First-principles data

[HSE06] Nb2TeSeBr6 [P2]: theoretical band-gap energy = 1.62 eV
[HSE06] cesium selenide (Cs₂Se) [#139]: theoretical band-gap energy = 1.64 eV
[HSE06] Li2Mg3GeSi [R3m]: theoretical band-gap energy = 0.38 eV
[PBE] NaReO4 [P6422]: theoretical band-gap energy = 4.59 eV
[HSE06] YTeCl [#129]: theoretical band-gap energy = 1.20 eV
[r2SCAN+rVV10] CoAlSb₂Se₆ [#11]: theoretical band-gap energy = 0.56 eV
[r²SCAN] lanthanum yttrium chromium nitride (LaYCrN₄) [#63]: theoretical band-gap energy = 0.85 eV
[HSE06] Tl2HgO2 [Pbam]: theoretical band-gap energy = 1.13 eV